| compound | space group | system | functional | remark | ¹⁸³W Fermi contact coupling a<sub>iso</sub> [MHz] |
|---|---|---|---|---|---|
| InGaZnO<sub>4</sub> | P2/m, no. 10 | tungsten substitutional on indium complexed with a zinc antisite on the gallium site, Ga and Zn ordered in rows, charge 0, spin 1, on the In site with 6 O at a mean 2.19 Å, about Cs symmetry, nucleus: W with 6 O at 2.02 to 2.14 Å, part of the defect and with the most spin | PBEsol on HSE06 geometries | transition-metal guests' couplings missed their lab check; sensitive to the k-mesh; much of the isotropic part may be the PAW potential's error; the PAW potential made test molecules' isotropic parts too large; rough, as it's sensitive to the k-mesh; the orbital term is left out, and may be large; the isotropic part lacks core polarization | -4.06 |
| HfZrO<sub>4</sub> | Pc, no. 7 | gallium substitutional on hafnium complexed with a tungsten substitutional on hafnium, polar orthorhombic phase, Hf and Zr in alternate (001) planes, charge -1, spin 1, about C1 symmetry, nucleus: W with 7 O at 1.99 to 2.30 Å, part of the defect and with the most spin | PBEsol on HSE06 geometries | transition-metal guests' couplings missed their lab check; much of the isotropic part may be the PAW potential's error; the PAW potential made test molecules' isotropic parts too large; the orbital term is left out, and may be large; the isotropic part lacks core polarization | -111 |
| m-HfO<sub>2</sub> | - | sulfur substitutional on oxygen complexed with a tungsten substitutional on hafnium, charge -1, spin 3/2, on the O site with 3 Hf at a mean 2.08 Å, about C1 symmetry, nucleus: W with 5 O at 2.02 to 2.20 Å and 1 S at 2.29 Å, part of the defect and with the most spin | HSE | transition-metal guests' couplings missed their lab check; much of the isotropic part may be the PAW potential's error; the PAW potential made test molecules' isotropic parts too large; the orbital term is left out, and may be large; the isotropic part lacks core polarization; in a test radical the isotropic part was over 25% off the all-electron value | -137 |